DFT results

r²SCAN run on InGaZnO4 in a low-density amorphous state at 5.24 g/cm³, O atom (bonded to 2 In and 2 Ga at 1.86 to 2.33 Å), pristine, quenched model 1 (remark: such values missed their lab check; a learned potential made the glass) finished: ¹⁷O C_Q = -4.02 MHz, electric-field-gradient (EFG) asymmetry η = 0.66
LAK on r²SCAN geometries run on non-crystalline In-Zn oxide of metal composition In:Zn = 5:1, O atom (bonded to 4 In; 3.32 Å from the defect) at an O vacancy (charge +2; the missing O was bonded to 1 In and 2 Zn; nearest metals In at 2.4 Å, Zn at 2.4 Å, Zn at 2.7 Å, In at 3.6 Å and In at 3.7 Å) (remark: such values missed their lab check; a learned potential made the glass; the sign means little, as η is near 1) finished: ¹⁷O C_Q = 2.12 MHz
LAK on r²SCAN geometries run on amorphous InGaZnO_x (In/Ga/Zn molar ratio 2/1/1), O atom (bonded to 1 Ga and 3 Zn; 3.82 Å from the defect) at an O vacancy holding two H (charge +2; as one H on metal and a hydroxyl; the missing O was bonded to 1 In, 1 Ga and 1 Zn; nearest metals Ga at 1.8 Å, Zn at 2.1 Å, In at 2.1 Å, Ga at 3.0 Å and Zn at 3.6 Å) (remark: such values missed their lab check; a learned potential made the glass; includes a lasting rearrangement of the glass) finished: ¹⁷O C_Q = 3.34 MHz
r²SCAN with semicore states run on amorphous In-Ga-Zn oxide (In:Ga:Zn = 10:1:1), O atom (bonded to 3 In at 2.10 to 2.19 Å), defect-free, quenched sample 2 (remark: such values missed their lab check; a learned potential made the glass) finished: ¹⁷O C_Q = 4.02 MHz
LAK on r²SCAN geometries run on amorphous InGaZnO_x (In/Ga/Zn molar ratio 4/1/1), O atom (bonded to 2 In and 1 Zn; to 3 In and 1 Zn without the defect; 3.65 Å from the defect) at interstitial H (charge -1; as a hydroxyl; nearest metals Ga at 2.4 Å, In at 2.6 Å, In at 2.7 Å, In at 2.8 Å and In at 3.2 Å) (remark: such values missed their lab check; a learned potential made the glass; metals trap two of the electrons, and in HSE06 such forms are almost never as stable as charge +1; includes a lasting rearrangement of the glass) finished: ¹⁷O C_Q = 2.53 MHz
LAK on r²SCAN geometries run on amorphous InGaZnO_x (In/Ga/Zn molar ratio 1/1/2), O atom (bonded to 3 In; 2.70 Å from the defect) at an O vacancy holding two H (charge 0; as two H on metals; the missing O was bonded to 3 In and 1 Zn; nearest metals In at 2.1 Å, Zn at 2.3 Å, In at 2.5 Å, In at 2.6 Å and Zn at 3.4 Å) (remark: such values missed their lab check; a learned potential made the glass; includes a lasting rearrangement of the glass) finished: ¹⁷O C_Q = 1.96 MHz
r²SCAN with semicore states run on non-crystalline Ga2O3, O atom (bonded to 3 Ga at 1.87 to 2.06 Å), pristine, quenched model 1 (remark: such values missed their lab check; a learned potential made the glass) finished: ¹⁷O C_Q = -4.22 MHz
LAK on r²SCAN geometries run on non-crystalline In2O3, O atom (bonded to 4 In; 3.32 Å from the defect) at an O vacancy (charge 0; the missing O was bonded to 3 In; nearest metals In at 1.9 Å, In at 2.4 Å, In at 3.1 Å, In at 3.7 Å and In at 3.8 Å) (remark: such values missed their lab check; a learned potential made the glass; the structure isn't a minimum in HSE06; it may ionize in a larger cell; includes a lasting rearrangement of the glass) finished: ¹⁷O C_Q = -2.24 MHz
r²SCAN run on non-crystalline In-Zn oxide of metal composition In:Zn = 1:1, O atom (bonded to 4 In; 3.38 Å from the defect) at an O vacancy holding two H (charge +2; as one H on metal and a hydroxyl; the missing O was bonded to 3 In and 1 Zn; nearest metals Zn at 1.9 Å, In at 2.2 Å, In at 2.2 Å, In at 2.7 Å and Zn at 3.3 Å) (remark: such values missed their lab check; a learned potential made the glass; the structure isn't a minimum in HSE06) finished: ¹⁷O C_Q = -0.82 MHz, electric-field-gradient (EFG) asymmetry η = 0.49
LAK on r²SCAN geometries run on amorphous InGaZnO_x (In/Ga/Zn molar ratio 1/3/2), O atom (bonded to 1 Ga and 2 Zn; 3.25 Å from the defect) at interstitial H (charge -1; as H on metal; nearest metals Zn at 1.7 Å, Zn at 2.1 Å, Ga at 2.5 Å, In at 3.2 Å and Zn at 3.4 Å) (remark: such values missed their lab check; a learned potential made the glass; usually not the lowest form at this charge; the sign means little, as η is near 1) finished: ¹⁷O C_Q = -3.18 MHz
LAK on r²SCAN geometries run on amorphous InGaZnO_x (In/Ga/Zn molar ratio 1/3/6), O atom (bonded to 2 Ga and 2 Zn; 2.65 Å from the defect) at an O vacancy holding one H (charge -1; as H on metal; the missing O was bonded to 2 Ga and 1 Zn; nearest metals Ga at 1.8 Å, Zn at 2.0 Å, Ga at 2.4 Å, Zn at 2.5 Å and Zn at 3.1 Å) (remark: such values missed their lab check; a learned potential made the glass; it may ionize in a larger cell; metals trap two of the electrons, and in HSE06 such forms are almost never as stable as charge +1; the sign means little, as η is near 1) finished: ¹⁷O C_Q = -3.80 MHz
LAK on r²SCAN geometries run on amorphous InGaZnO_x (In/Ga/Zn molar ratio 2/1/2), O atom (bonded to 2 In and 1 Ga; 2.68 Å from the defect) at an O vacancy holding one H (charge -1; as H on metal; the missing O was bonded to 3 In and 1 Ga; nearest metals Ga at 1.6 Å, In at 2.2 Å, In at 2.4 Å, In at 2.5 Å and Ga at 3.4 Å) (remark: such values missed their lab check; a learned potential made the glass; the structure isn't a minimum in HSE06; it may ionize in a larger cell; metals trap two of the electrons, and in HSE06 such forms are almost never as stable as charge +1) finished: ¹⁷O C_Q = 5.06 MHz
HSE06 on r²SCAN geometries run on non-crystalline In-Zn oxide of metal composition In:Zn = 1:5, O atom (bonded to 3 In and 1 Zn at 2.07 to 2.20 Å), pristine, quenched model 2 (remark: such values missed their lab check; a learned potential made the glass) finished: ¹⁷O C_Q = 2.93 MHz
r²SCAN with semicore states run on amorphous In-Ga-Zn oxide (In:Ga:Zn = 3:2:1), O atom (bonded to 3 In and 1 Zn at 1.93 to 2.27 Å), defect-free, quenched sample 2 (remark: such values missed their lab check; a learned potential made the glass) finished: ¹⁷O C_Q = -1.64 MHz
LAK on r²SCAN geometries run on amorphous InGaZnO_x (In/Ga/Zn molar ratio 2/2/1), O atom (bonded to 3 In and 1 Ga; 3.99 Å from the defect) at interstitial H (charge +1; as a hydroxyl; nearest metals In at 2.6 Å, In at 2.8 Å, In at 2.9 Å, In at 3.0 Å and Ga at 3.1 Å) (remark: such values missed their lab check; a learned potential made the glass) finished: ¹⁷O C_Q = -3.47 MHz
HSE06 on r²SCAN geometries run on amorphous InGaZnO_x (In/Ga/Zn molar ratio 5/1/6), O atom (bonded to 3 In at 2.09 to 2.13 Å), pristine, quenched model 3 (remark: such values missed their lab check; a learned potential made the glass) finished: ¹⁷O C_Q = 2.99 MHz